{"compound": "Mn2CoO3", "space_group": "#71", "system": "-2.4% biaxial strain in the (001) plane", "method": "MACE-MPA-0 (machine-learned potential)", "strain-induced change in total energy [meV atom⁻¹]": 10.70, "average in-plane normal stress (+ tensile, − compressive) [GPa]": -6.411}